Simulation summary

| compound | case | method | remark | ¹¹⁵In quadrupolar coupling constant C_Q [MHz] | EFG tensor asymmetry |
|---|---|---|---|---|---|
| amorphous InGaZnO4 of low density (5.24 g/cm³) | In atom (bonded to 4 O; to 5 O without the defect; 2.28 Å from the defect) at an O vacancy (charge 0; the missing O was bonded to 1 In, 1 Ga and 1 Zn; nearest metals Ga at 1.5 Å, Zn at 1.7 Å, In at 2.3 Å, Zn at 3.0 Å and Zn at 3.2 Å) | DFT (r2SCAN) | such values missed their lab check, which had only other elements; a learned potential made the glass; the structure isn't a minimum in HSE06 | 389 | 0.47 |